DFT results

Calculations on Ti substituting for W (site 2 of 2) in Ta5W2CN6 (space group P3m1) (16.7% Ti) with r2SCAN+SOC yield a density of states within about 0.4 eV of the Fermi level of 0.244 states/eV per atom.
With OFR2, we obtain for BaNbP2O8 (space group P-3m1) a density of states within about 0.4 eV of the Fermi level of 0.384 states/eV per atom.
With DFT-HSE06, we obtain for Zn substituting for Ga (site 2 of 2) in Sc9Ga3O2 (space group P-3m1) (1 in 6) a density of states within about 0.4 eV of the Fermi level of 0.700 states/eV per atom.
With DFT-HSE06, we obtain for Li substituting for Zn in Ba2PtCuZn6 (space group R-3m) (1 in 18) a density of states within about 0.4 eV of the Fermi level of 0.446 states/eV per atom.
With DFT (LDA), we obtain for Nb_Cr in Cr3Si (space group Pm-3n, No. 223) (1 in 24) a density of states within about 0.4 eV of the Fermi level of 0.688 states/eV per atom.
With r2SCAN-L, we obtain for Li_Pd in face-centered cubic Pd (1 in 27) a density of states within about 0.4 eV of the Fermi level of 1.625 states/eV per atom.
Calculations on Mn4Fe3NiGe4 (space group Imm2) with DFT-PBEsol yield a density of states within about 0.4 eV of the Fermi level of 0.805 states/eV per atom, a spin polarisation near the Fermi level of -7.68 %, a largest spin moment on one atom of 2.309 μB and an energy of mixing from MnFeGe and MnNiGe in the P63/mmc structure of -5.173 meV/atom.
With DFT-PBEsol, we obtain for neutral In_Ti (next to 2 In and 10 Ti) in Ti5In (space group P-62m, No. 189) (36-atom cell) a density of states within about 0.4 eV of the Fermi level of 1.147 states/eV per atom.